First-principles data

| Compound | Symmetry | Case | Theory | Remark | Result |
|---|---|---|---|---|---|
| magnesia (MgO) | - | Va_O-Na_Mg associate, defect charge of +1 | DFT (r2SCAN) | such values missed their lab check | initial-state O 1s core-level binding-energy shift relative to the perfect crystal, averaged over 4 atoms 2.4 Å from the defect center 0.09 eV; initial-state O 1s core-level binding-energy shift relative to the perfect crystal, averaged over 4 atoms 3.1 Å from the defect center 0.70 eV; initial-state ΔBE(O 1s) vs. defect-free crystal (single atom at r = 3.2 Å from defect center) -0.20 eV; initial-state O 1s core-level binding-energy shift relative to the perfect crystal, averaged over 4 atoms 3.7 Å from the defect center 0.70 eV |
| Mg segregated to the coincidence interface between Ru(0001) and Ta-terminated TaN(0001) in the WC structure | - | one solute per 1.01 nm² of interface, lattice-matched at 16:13 surface cells with a 13.9° twist, mismatch strain of 2.2% and 2.2% taken up by TaN | RPBE | the same calculation in r2SCAN missed its lab check; an idealized interface, with no sites tried inside the TaN; the conductor would break within itself first | effect of solute on work of separation, per solute atom, Rice-Wang (positive = cohesion-enhancing, negative = embrittling), TaN-side fracture surface carrying the solute -1.11 eV |
| wurtzite AlN | P63mc | C on N's site next to interstitial H, charge +4, C1 symmetry | HSE06 at r2SCAN's lattice | the structure may be metastable in r2SCAN | d(H–C) at the defect 1.078 Å |
| β-Si3N4(0001) with respective NH2 and NH surface densities of 6.0 and 6.0 nm⁻² | - | reaction N-SiH(NH2)2* + NH3 → N-Si(NH2)3* + H2 (co-reactant's ligand exchange; following N-H* + SiH2Cl2 → N-SiH2Cl* + HCl and then N-SiH2Cl* + NH3 → N-SiH2(NH2)* + HCl and then N-SiH2(NH2)* + NH3 → N-SiH(NH2)2* + H2; the grafted Si is bonded to one NH of the surface), simulation cell of area 1.50 nm² | transition-state theory on HSE06-D3(BJ)//r2SCAN+rVV10 with a ωB97M-V cluster correction | r2SCAN+rVV10 missed its lab check on barriers; a higher saddle may lie on the way | log10 of the barrier-crossing rate in s⁻¹ per vacant site from the gas phase at 100 °C and 1 Torr -15.7; log10 of the barrier-crossing rate in s⁻¹ per vacant site from the gas phase at 200 °C and 1 Torr -12.0; log10 of the barrier-crossing rate in s⁻¹ per vacant site from the gas phase at 300 °C and 1 Torr -9.6; log10 of the barrier-crossing rate in s⁻¹ per vacant site from the gas phase at 400 °C and 1 Torr -7.8; decadic logarithm of the unimolecular rate constant (s⁻¹) for reaction of the adsorbed complex at 100 °C -10.3; decadic logarithm of the unimolecular rate constant (s⁻¹) for reaction of the adsorbed complex at 200 °C -5.8 |